Computed values

The Ga_Al defect (next to 6 Al and 8 Ru) in Ru2Al3 intermetallic in I4/mmm (1 out of 15) was studied in DFT-PBE, where its lattice constant a equals 3.104 Å, its c equals 14.35 Å, its average distance from the dopant site to its 14 nearest neighbors equals 2.817 Å and its per-atom volume change ΔV/V0 equals 0.149 %.
The Sb_Ge defect in GeSi4C5 in P3m1 (1 out of 4) was studied in DFT-PBEsol, where its lattice constant a equals 3.125 Å, its c equals 12.77 Å, its average distance from the dopant site to its 4 nearest neighbors equals 2.059 Å and its per-atom volume change ΔV/V0 equals 1.527 %.